Computed values

When a (10-11) slab of trigonal BaCd2Sb2 (No. 164) (7.5 Å film) is calculated with DFT-PBE, the avg. NN distance r_NN is 2.964 Å, the slab thickness between the outermost nuclei is 4.626 Å and the shortest interatomic distance is 2.802 Å.
We ran DFT-PBE on IrAuAg2 (Pmm2) and found that its electronic density of states near the Fermi level (within about 0.4 eV) is 0.671 states/eV per atom.
We ran DFT-PBE on monoclinic Mg2SnGeN4 (No. 7) and found that its hole conductivity effective mass (directional harmonic mean) is 0.515 m_e.
We ran DFT-r2SCAN on the (11-20) surface of Ga3AlAs4 (P3m1) (4.0 Å film) and found that its electron affinity is 3.67 eV.
We ran rev-vdW-DF2 on a neutral Mo-on-S antisite (site 3 of 4) in W3MoS8 (Pmm2) (24-atom cell) and found that its net spin magnetic moment per cell is 2 Bohr magnetons and its maximum spin magnetic moment on a single atom is 1.648 Bohr magnetons.
We ran DFT-PBE on rhombohedral MgZnSnSiO6 (No. 146) and found that its B_0 is 103 GPa.
We ran DFT (LDA) on Mn4CoIr3Si4 (Pm) and found that its formation energy is -0.40 eV per atom.
We ran SevenNet-l3i5 (machine-learned potential) on a (001) slab of orthorhombic strontium zirconium oxide (No. 62) (8.6 Å film) and found that its E_surf is 1.06 J m-2.
When a (10-10) film of PdTe2 (about 10 Å thick) is calculated with DFT-PBEsol, the electron work function is 4.86 eV.
When a (001) slab of orthorhombic CaAg (No. 63) (13.7 Å film) is calculated with DFT-r2SCAN, the E_surf is 0.73 J m-2.
When rhombohedral Cd4ZnS3Se2 (No. 160) is calculated with WC, the formation energy is -0.62 eV per atom.
When a (11-20) slab of rhombohedral Pb2CGe (No. 160) (6.6 Å film) is calculated with r2SCAN+SOC (remark: doubtful: it includes the strain energy of another functional's geometry), the E_surf is 0.85 J m-2.
When Al4PAs2Sb (P3m1) is calculated with PW91, the calculated largest energy gap near the Fermi level is 0.536 eV and the calculated energy of the lowest unoccupied state relative to the highest occupied state is 0.536 eV.
When a neutral Ni-on-Sn antisite in Ni4AuCuSn2 (R-3m) (32-atom cell, from the pure elements) is calculated with WC (remark: doubtful: it includes the strain energy of another functional's geometry), the defect formation enthalpy ΔH_f is 1.33 eV.
When As substituting for Si (next to 4 Si) in GeSi2 (P3m1) (1 in 36) is calculated with DFT-PBE (remark: doubtful: it includes the strain energy of another functional's geometry), the substitutional energy is 0.53 eV.
We ran DFT-PBE on a (001) slab of tetragonal AgFeAs (No. 129) (18.3 Å film) (remark: doubtful) and found that its E_surf is 0.68 J m-2.
We ran DFT-PBE on a (010) slab of monoclinic GeSe2O6 (No. 14) (7.0 Å film) and found that its E_surf is 0.53 J m-2.
As measured, bulk Ag2O (Pn-3m) has a band gap of 1.46 eV. When the (111) surface of cubic Ag2O (Pn-3m) (11.1 Å film) is calculated with revTPSS, the calculated E_gap is 0.37 eV.
We ran DFT (LDA) on the (001) surface of rutile VO2 (P42/mnm) (4.2 Å film) (remark: doubtful: it includes the strain energy of another functional's geometry) and found that its E_surf is 2.00 J m-2.
We ran DFT-r2SCAN on Zn incorporated on the Al sublattice (site 3 of 3) in monoclinic zirconium trialuminide (No. 12) (1 in 24) (remark: doubtful: it includes the strain energy of another functional's geometry) and found that its substitutional energy is 0.22 eV.
We ran PBE+D3(BJ) on an isolated sheet of monoclinic TiSnSe4 (No. 12) (1 layer) and found that its avg. NN distance r_NN is 2.600 Å, its distance between the outermost atomic planes is 3.178 Å, its lattice parameter a is 3.594 Å and its b lattice parameter is 6.551 Å.
We ran DFT-r2SCAN on a (110) slab of monoclinic W2Cr5 (No. 12) (8.0 Å film) (remark: doubtful) and found that its electron work function is 4.46 eV.
When the (010) surface of Ti2NbN3 (Immm) (4.3 Å film) is calculated with DFT-PBE, the electron work function is 2.81 eV.
When K incorporated on the Ba sublattice in CeMg2Si2-type BaPd2As2 (25% K) is calculated with DFT (LDA), the electronic density of states near the Fermi level (within about 0.4 eV) is 0.569 states/eV per atom.
When rhombohedral CuAlHfTiO6 (No. 146) is calculated with DFT (LDA) (remark: doubtful), the hole conductivity effective mass (directional harmonic mean) is 4.180 m_e.
We ran DFT-PBE on WMoSTe3 (P3m1) and found that its calculated largest energy gap near the Fermi level is 0.453 eV and its calculated energy of the lowest unoccupied state relative to the highest occupied state is 0.453 eV.
We ran DFT-PBEsol on a (010) slab of orthorhombic ordered Hf0.5Ti0.5Si (No. 26) (10.2 Å film) and found that its E_surf is 2.60 J m-2.
We ran DFT-PBEsol on CsRbClBr (P4mm) and found that its lattice parameter a is 4.065 Å, its lattice parameter c is 8.164 Å, its D_calc is 4.108 g cm⁻³, its avg. NN distance r_NN is 3.482 Å and its mean Br–neighbor distance (14 nearest neighbors) is 3.784 Å.
When a neutral Sb vacancy in AlSb (F-43m) (32-atom cell) is calculated with DFT-PBEsol, the average displacement of first-nearest-neighbor atoms away from the defect site is -0.369 Å and the maximum atomic displacement in the host lattice is 0.369 Å.
When orthorhombic AgCu2Sn (No. 63) is calculated with DFT-PBEsol, the lattice parameter a is 5.833 Å, the b lattice parameter is 9.574 Å and the lattice parameter c is 4.390 Å.
When a neutral Ta vacancy in tetragonal Ta2VC3 (No. 139) (30-atom cell, from the pure elements) is calculated with SevenNet-0 (machine-learned potential), the defect formation enthalpy ΔH_f is 3.64 eV.
We ran DFT-PBE on the (001) surface of Cu2Sb (P4/nmm) (18.5 Å film) and found that its E_surf is 0.41 J m-2.